Simulation summary

Formula  Theory  Remark  ΔE of dissociation at 0 K [eV]
the gas-phase dissociation Zr(MeCp)2Me(OMe)⁻ → Zr(MeCp)2(OMe)⁻ + CH3  ωB97M-V//ωB97X-D3(BJ)  not checked against measurements; the ion is at best metastable  2.43
neutral loss of BHI from rearranged gaseous BHI₂⁺ yielding I⁺  ωB97M-V//ωB97X-D3(BJ)  not checked against measurements  4.40